DFT results

crystal	symmetry	system	method	remark	result
MgV2P2O10	C2/m	Al substituting for V, 1 in 6	HSE06 hybrid DFT	doubtful	calculated largest energy gap near the Fermi level 2.539 eV
intermetallic NiCu2Al(100)	I4/mmm, no. 139	5.3 Å film	r2SCAN meta-GGA	-	surface energy 1.97 J m⁻²
intermetallic SrMgPt2Zn	I-4m2, no. 119	neutral Zn_Mg, 25-atom cell, from the pure elements	optB88-vdW	doubtful: it includes the strain energy of another functional's geometry	defect formation enthalpy ΔHf 0.28 eV
K2SnZrSe4 (potassium tin zirconium selenide)	P2/m, no. 10	neutral Se_i, 32-atom cell	HSE06 hybrid DFT	-	calculated largest energy gap near the Fermi level 0.518 eV; calculated occupied-unoccupied gap 0.518 eV; total magnetic moment per cell 0.000 Bohr magnetons; maximum local spin moment 0.000 Bohr magnetons
intermetallic Ti2Ta	P6/mmm, no. 191	-	DFT (PBEsol)	-	cell volume per atom 16.9 Å^3/atom
alpha-ClNZr	-	sheet, 1 layer	TM	-	CBM effective mass 0.34 m_e
AlHPRb(11-20)	P63mc, no. 186	4.0 Å film	HLE17	-	E_vac − E_VBM 4.50 eV
BC4LiN4	P-43m, no. 215	Ge_B, 1 in 4	HSE06 hybrid DFT	doubtful: it includes the strain energy of another functional's geometry	ΔE_sub 5.33 eV
SnGeSi2O8	P1	-	SevenNet-0 (machine-learned potential)	-	arithmetic mean of the Voigt and Reuss shear moduli 18.68 GPa; Young's modulus E in the Hill approximation 43.45 GPa; highest zone-center phonon frequency of the computed cell 1103 1/cm; ΔE_mix vs. Pc GeSiO4 and Pc SnSiO4 -3.042 meV/atom; isotropic Poisson ratio (VRH) 0.163; aggregate compressional wave velocity VP 3.922 km s⁻¹
MgCd2ZnSe4 (magnesium cadmium zinc selenide)	P3m1, no. 156	(11-20) slab, 4.2 Å film	r²SCAN+D3(BJ)	-	calculated band gap Eg 2.88 eV
ScPtAgIn	F-43m	(110) surface, 11.6 Å film	r2SCAN meta-GGA	doubtful	mean density of states in a window of roughly ±0.2 eV centred on EF 0.491 states/eV per atom
MgRuRhSi	F-43m	(110) surface, 6.3 Å film	DFT (PBEsol)	doubtful	mean density of states in a window of roughly ±0.2 eV centred on EF 0.728 states/eV per atom
PbTi2O5 (lead titanium oxide)	Pmmn, no. 59	(100) slab, 9.3 Å film	WC	doubtful: it includes the strain energy of another functional's geometry	surface energy 0.85 J m⁻²
AsCu2GaSe4(100)	I-42m, no. 121	11.4 Å film	r2SCAN meta-GGA	-	electron work function 5.75 eV
Ba5Al5P (barium aluminum phosphide)	P-6m2, no. 187	Sr_Ba (9-fold site), 1 in 15	r2SCAN meta-GGA	-	a-axis length 5.935 Å; c-axis lattice parameter 11.01 Å; average of the 9 shortest interatomic distances from the doping site 3.497 Å; ΔV_atom/V_atom -0.396 %
intermetallic Nb5Mo4Ru(101)	P4/mmm, no. 123	12.5 Å film	DFT (PBEsol)	-	mean density of states in a window of roughly ±0.2 eV centred on EF 0.842 states/eV per atom